| Formula | Symmetry | Case | Functional | Result |
|---|---|---|---|---|
| trigonal InGa₇Se₇S | P3m1 | neutral missing selenium atom (V(Se)) (site 4 of 7), periodic cell with 48 atoms | PBE+D3(BJ) | computed widest gap near the Fermi level 0.377 eV; computed gap between filled and empty levels 0.377 eV |
| monoclinic PtSSe | P2/m | - | optB88-vdW | density of states within about 0.4 eV of the Fermi level 0.182 states/eV per atom |